First-principles data

LDA gives a slab model of the (11-20) surface of HfSe (roughly 9 Å in thickness, outermost Se sites occupied by Te) a work function Φ of 3.98 eV.
r2SCAN predicts that a slab model of the (110) surface of RuNiAl₂ (roughly 10 Å in thickness, outermost Al sites occupied by Ge) has a work function Φ of 4.72 eV.